First-principles data

1. NbTaN (P-3m1), Nb_i^{×}, 24-site supercell: OFR2 density of states within about 0.4 eV of the Fermi level 0.498 states/eV per atom
2. Ga3Al2NP4 (Cm), (010) surface, 5.6 Å film: PBEsol+D3(BJ) (remark: doubtful: it includes the strain energy of another functional's geometry) surface energy 1.31 J/m²
3. 8H-SiC (P63mc), Fe substituting for Si (site 1 of 4), 12.5% Fe: TASK calculated widest gap near the Fermi level 0.355 eV, calculated gap between filled and empty levels 0.355 eV [experimental value: undoped SiC (8H, P63mc): band gap = 2.86 eV (indirect, exciton gap)]
4. MoWSSe3 (Pmc21), freestanding sheet, 2L: r²SCAN+D3(BJ) cleavage energy 0.48 J/m²
5. WLiFrO4 (I-4), O_i^{×}, 28-atom supercell, referenced to the pure elements: DFT-HSE06 defect formation energy 2.54 eV
6. BaCuAgO2 (C2/c): DFT-PBEsol energy of formation -1.24 eV per atom
7. wolframite-type scandium orthotantalate: MACE-MPA-0+D3(BJ) (machine-learned potential) volume 11.8 Å³ per atom
8. Zn7Se5Te2 (R3m), Cl_Se (site 2 of 5), 1 in every 15 substituted: DFT-HSE06 calculated widest gap near the Fermi level 1.057 eV, calculated gap between filled and empty levels 0.000 eV